formula, symmetry, case, method, result
Ni4Cu3, I4/mmm, +0.75% biaxial strain in the (001) plane, PBEsol+DMFT, long-time d-shell moment in the paramagnet (maximum over sites) 0.290 μB; maximum short-time (τ = 0) d-shell moment 1.014 μB; quasiparticle mass enhancement factor m*/mb 2.125
post-perovskite Fe2O3, -, "biaxial ε∥ = -1.2%, (010) plane", PBEsol+DMFT, long-time d-shell moment in the paramagnet (maximum over sites) 4.736 μB; maximum short-time (τ = 0) d-shell moment 4.760 μB
V2NbZrGe2, P4mm, -, PBEsol+DMFT, long-time d-shell moment in the paramagnet (maximum over sites) 0.180 μB; maximum short-time (τ = 0) d-shell moment 1.836 μB; quasiparticle mass enhancement factor m*/mb 1.178
Fe3YPb2O8, P4/mmm, in the unit cell of Ba2YFe3O8, PBEsol+DMFT, long-time d-shell moment in the paramagnet (maximum over sites) 4.673 μB; maximum short-time (τ = 0) d-shell moment 4.703 μB
Pd5NbSi, P4/mmm, -, PBEsol+DMFT, long-time d-shell moment in the paramagnet (maximum over sites) 0.411 μB; maximum short-time (τ = 0) d-shell moment 1.787 μB; quasiparticle mass enhancement factor m*/mb 1.158
WV6, R-3, in the unit cell of Ta6W, PBEsol+DMFT, long-time d-shell moment in the paramagnet (maximum over sites) 0.860 μB; maximum short-time (τ = 0) d-shell moment 2.180 μB; quasiparticle mass enhancement factor m*/mb 1.860
NiPtFe3Mn, Pmm2, -, PBEsol+DMFT, long-time d-shell moment in the paramagnet (maximum over sites) 2.054 μB; maximum short-time (τ = 0) d-shell moment 2.614 μB
VNbTaN3, P3m1, -, PBEsol+DMFT, long-time d-shell moment in the paramagnet (maximum over sites) 0.028 μB; maximum short-time (τ = 0) d-shell moment 1.684 μB; quasiparticle mass enhancement factor m*/mb 1.134